Computed values

Task: estimate the G₀W₀@r2SCAN, before the exciton result for antifluorite rubidium selenide [Fm-3m, cubic].
Answer: calculated QP gap E<sub>g</sub> (G₀W₀, no e–h interaction) 3.69 eV